| compound | case | theory | remark | result |
|---|---|---|---|---|
| N₂H₄(a) → NH₂NH(a) + H(a) on the Mo(110) surface with a preadsorbed oxygen density of 10.7 atoms/nm² | 1.12 nm² surface supercell | harmonic transition-state theory on RPBE//rev-vdW-DF2 | the layer has a lower arrangement that the search missed; the barrier may be too high, as the path starts above the reactants' lowest state | log10(kf/s⁻¹) at 200 °C 1.7; log10(kf/s⁻¹) at 300 °C 3.6; log10(kf/s⁻¹) at 400 °C 4.9 |
| H loss from cyclo[CH₂CH₂CH₂CH₂CHCH]* to the surface, giving cyclo[CH₂CH₂CH₂CHCHCH]* + H*, on Ru(101̄1) | - | harmonic transition-state theory on r2SCAN+rVV10//rev-vdW-DF2 | the same calculation in rev-vdW-DF2 missed its lab check on barriers | log10(kf/s⁻¹) at 200 °C 12.1; log10(kf/s⁻¹) at 300 °C 12.3; log10(kf/s⁻¹) at 400 °C 12.3; log10 of the reverse reaction rate per site in s⁻¹ at unit coverages and 300 °C 5.5; base-10 logarithm of the reactive sticking coefficient at 300 °C 0.0 |